Calculated properties

planar-constrained hexagonal h-GaN with 25% of the cations replaced by Mg and 8.33% by Mo, zero stress, one Ga₃₂Mg₁₂Mo₄N₄₈ special quasirandom structure (SQS) by DFT (PBEsol) (remark: not checked against measurements; an electronic state is unsure) => lattice constant a 3.404 Å, lattice constant c 4.574 Å
CoSi (P213), S trapped at a vacancy of Si, S next to 7 Co and 6 Si, including the vacancy's formation, S taken from H2S with release of H2, removed Si referred to the pure element by PBEsol on rescaled r2SCAN geometries (remark: not checked against measurements) => solution energy (without zero-point energy) 2.21 eV, solution energy (with zero-point energy from r2SCAN) 2.13 eV
Mo2N (I41/amd), Ge on N's site by r2SCAN meta-GGA => Bader charge of Ge -0.81 e, magnetic moment of Ge 0 μB, relaxation volume 15.9 Å³, shortest Ge-Mo distance 2.37 Å, shortest Ge-N distance 2.99 Å
1.4×10²¹ cm⁻³ Cd-doped InAlP₂ (P-4m2 host, In-site dopant fraction 12.5%), neutral dopants arranged periodically in an ordered alloy, fixed undoped r2SCAN cell, without spin-orbit interaction by LAK on r2SCAN geometries (remark: not checked against measurements) => dopant scattering potential for holes (rms matrix element times cell volume, between states 0.78 Å⁻¹ apart and 0.21 eV from the band edge) 83 eV Å³
the reaction CH2OH* → HCHO* + H* on Al-terminated NiAl(100) by rev-vdW-DF2 => O-H distance in the transition state (breaking bond) 1.36 Å, magnitude of the transition state's imaginary frequency (rigid slab) 1339 cm-1, net Bader charge on the adsorbate in the transition state -1.55 e, zero-point correction to the forward barrier -0.19 eV
rutile tin(IV) oxide (P4₂/mnm), Rh incorporated on the Sn sublattice (Rh_Sn), charge +1, spin 1, about D2h symmetry, nucleus: Sn with 6 O at 2.06 to 2.07 Å, 4.77 Å from the atom with the most spin, mean of 4 alike by PBEsol on HSE06 geometries => net spin on the atom (in its Voronoi cell) 0.000 electrons
zinc-blende GaAs (F-43m), Ga on As's site next to S on As's site, charge -1, Cs symmetry by HSE06 at r2SCAN's lattice => mean distance from S to 3 Ga neighbours (for the defect's S, 64-site cell, one k-point) 2.456 Å
ordered Mg₀.₁₂₅Zn₀.₈₇₅Se (F4̄3m), B incorporated on the Mg sublattice (B_Mg), chemically ordered alloy by DD-RSH-CAM => distance from the B atom to its nearest neighbour, Se (charge +1) 2.11 Å, displacement of the B atom from the lattice site (charge +1) 0.00 Å, distance from the B atom to its nearest neighbour, Se (charge -1) 2.05 Å, displacement of the B atom from the lattice site (charge -1) 1.26 Å
initially adsorbate-free Ru(101̄0) slab with O added at an areal density of 13.1 nm⁻², recoil ejection of RuO from the surface, outward-normal kick to the whole RuO group incl. shared ligands, 8 Ru-Ru, 2 Ru-O and 2 O-Ru bonds to the surface, Ru 1.59 Å below the highest atom, 0.92 nm² cell, 0 K, single trajectory at 10.74 eV recoil by r2SCAN molecular dynamics => rise of the RuO (at 13.91 fs) 0.560 Å, rise of the RuO (at 27.79 fs) 1.06 Å, rise of the RuO (at 42.79 fs) 1.55 Å, rise of the RuO (at 59.58 fs) 2.05 Å, rise of the RuO (at 80.44 fs) 2.55 Å, rise of the RuO (at 107.44 fs) 3.02 Å
tantalum(III) nitride (P6̄m2), vacancy-mediated Be diffusion, occupying the N lattice site, associated with a missing N atom by RPBE on r2SCAN geometries (remark: not checked against measurements; may not be converged with the cell's size) => solute-vacancy binding energy (positive if they attract) 0.74 eV
Si2N2O (Cmc21), C on N's site, net spin 1 μB at charge 0 and 0 μB at charge -1 by HISS + one-dimensional multiphonon theory with HSE06 coupling (remark: other routes probably dominate; such values missed their lab check badly, and real capture can be far faster) => direct multiphonon capture cross-section at 300 K (hole capture at charge -1) 1.9e-20 cm²
rutile TiO2 (P42/mnm), Rh on Ti's site, charge +2, spin 3/2, about C2 symmetry, nucleus: Rh with 6 O at 1.82 to 1.97 Å, part of the defect and with the most spin by DD-PBE0 on HSE06 geometries (remark: transition-metal guests' couplings missed their lab check; the ground state is unsure; the orbital term is left out, and may be large) => isotropic ¹⁰³Rh hyperfine coupling a 28.2 MHz, axial ¹⁰³Rh hyperfine coupling b (A∥ = a + 2b) 1.43 MHz
diamond (carbon), O substitutional (O_C), spin state with total moment 0 μB for defect charge +2 and 1 μB for defect charge +1 by HISS (remark: such values missed their lab check) => vertical emission energy if radiative (electron capture at charge +2) 4.23 eV, vertical photoionization energy (electron release from charge +1) 5.98 eV, vertical photoionization energy (hole release from charge +2) 1.79 eV
aqueous cleavage of the Si-O bond of Si-OH at a corner of the cube Si8O12, whose other corners bear H (a cluster model of SiO2) by HF, with 3 extra explicit water molecules and 1 M etchant, via an associative route by PBE0-D3(BJ)/SMD//B3LYP-D4 (remark: this method missed its lab check) => Gibbs energy of the first transition state relative to the separated reactants (Si-F forms and 2 H transfers, 25 °C) 61.0 kJ/mol, Gibbs energy of the first intermediate relative to the separated reactants (adduct, 25 °C) 58.2 kJ/mol, Gibbs energy of the second transition state relative to the separated reactants (2 H transfers, 25 °C) 63.5 kJ/mol, Gibbs energy of the second intermediate relative to the separated reactants (adduct, 25 °C) 50.6 kJ/mol
wurtzite gallium mononitride, F incorporated on the N sublattice paired with Mn incorporated on the Ga sublattice (F_N–Mn_Ga), charge -1, spin 5/2, about C1 symmetry, nucleus: Ga with 4 N at 1.92 to 1.95 Å, 3.24 Å from the atom with the most spin by r2SCAN on HSE06 geometries => quadrupole coupling eQVzz/h of ⁶⁹Ga -8.87 MHz, net spin on the atom (in its Voronoi cell) 0.009 electrons
an interstitial O at the 180° domain wall on (100) in polar orthorhombic (Pca21) Hf0.5Zr0.5O2, with the tetragonal pattern reversed and the polar layers in register, cations ordered in planes that alternate along c, charge -2, defect at (0, 0, 0.5) of the non-polar parent's cell, one defect per 51 Å² of wall, wall moving with oxygen crossing the cation plane by LDA on r2SCAN+rVV10 geometries (remark: not checked against measurements) => barrier for the same area of wall without the defect 0.138 eV
cubic cadmium(II) telluride, Ru incorporated on the Cd sublattice (Ru_Cd), spin state with total moment 0 μB for defect charge +2 and 1 μB for defect charge +1 by HSE06 hybrid DFT => transition level above valence band (+2/+1) 0.21 eV, transition level below conduction band (+2/+1) 1.31 eV
amorphous InGaZnO4, Zn atom (neighbours O at 1.86, 1.99, 2.13 and 2.20 Å; nearest metal Ga at 2.91 Å; 2.14 Å from the defect) at an O vacancy (charge +2; the missing O was bonded to 2 Ga and 1 Zn; nearest metals Zn at 2.1 Å, Ga at 2.4 Å, Zn at 2.9 Å, Ga at 2.9 Å and In at 3.1 Å) by r2SCAN ΔSCF (remark: not checked against measurements; a learned potential made the glass; without the cell's charged background, about 0.2 eV higher per unit of positive charge) => core-level Zn 2p binding-energy shift (relative to its element's mean in the defect-free film) 0.42 eV
H-transfer step from adsorbed CH₃N(C)CH₂CH(CH₃)O to the Ni(111) surface, CH₃N(C)CH₂CH(CH₃)O* → CH₃N(C)CH₂C(CH₃)O* + H* by r2SCAN+rVV10//rev-vdW-DF2 (remark: the same calculation in rev-vdW-DF2 missed its lab check) => activation barrier from the adsorbed reactant 1.19 eV
Ga₂O₃ with an amorphous structure, O atom (bonded to 3 Ga at 1.79 to 1.93 Å), defect-free, melt-quenched sample 7 by r2SCAN with semicore states (remark: such values missed their lab check; a learned potential made the glass; the sign means little, as η is near 1) => quadrupole coupling C_Q of ¹⁷O -4.62 MHz
BN (F-43m), Si on B's site next to Si on B's site, charge +1, spin 1/2, about C2v symmetry, nucleus: Si with 4 N at 1.70 to 1.73 Å, part of the defect and with the most spin, mean of 2 alike by r2SCAN on HSE06 geometries (remark: the isotropic part lacks core polarization) => isotropic ²⁹Si hyperfine coupling a -66.7 MHz, axial ²⁹Si hyperfine coupling b (A∥ = a + 2b) -23.5 MHz
amorphous indium gallium oxide with an atomic In:Ga ratio of 2:1, Ga atom (with a share of the trapped electrons; neighbours O at 1.83, 1.86 and 1.91 Å; nearest metal In at 2.64 Å; 3.37 Å from the defect) at interstitial H (charge -1; as a hydroxyl; nearest metals In at 2.6 Å, In at 2.8 Å, In at 2.8 Å, In at 2.8 Å and Ga at 2.8 Å) by r2SCAN meta-GGA (remark: not checked against measurements; a learned potential made the glass; metals trap two of the electrons, and in HSE06 such forms are almost never as stable as charge +1; includes a lasting rearrangement of the glass; without the cell's charged background, about 0.2 eV higher per unit of positive charge; with the core hole its sign may differ) => initial-state Ga 1s binding-energy shift (relative to its element's mean in the defect-free film) 0.33 eV, initial-state Ga 1s binding-energy shift (relative to the same atom without the defect) 0.73 eV
CH₂ adsorbed on the Mo(110) surface precovered with 10.7 × 10^14 F atoms/cm², supercell area of 1.12 nm² by optB88-vdW//rev-vdW-DF2 (remark: the same calculation in rev-vdW-DF2 missed its lab check on clean surfaces; the layer rearranges into a higher form than its reference, and a lower one may exist; the layer has a lower arrangement that the search missed) => formation energy (against CH4(g) and H2(g)) 0.52 eV, change in adsorption energy from the clean surface (positive if weaker) 0.22 eV
indium monophosphide (F4̄3m), uniaxial tension along [100] superimposed on a constant hydrostatic pressure of 4 GPa, other stress components relaxed, stress and strain relative to the hydrostatic state by r2SCAN meta-GGA (remark: past the first instability in r2SCAN) => stiffness of the softest long-wavelength acoustic wave (at 25% tensile strain) -0.4 GPa